DFT results

Formula & Symmetry & Case & Theory & G_VRH [GPa] & Young's modulus (Voigt–Reuss–Hill average) [GPa] & ν (Hill average) & Isotropic aggregate VP [km s⁻¹] & Polycrystalline shear wave velocity [km s⁻¹] & Debye temperature (elastic) [K] \\
\hline
Li6BiSb & P4/mmm & 1 + 1 superlattice & MACE-MPA-0 (machine-learned potential) & 25.50 & 59.76 & 0.172 & 3.902 & 2.456 & 305.5 \\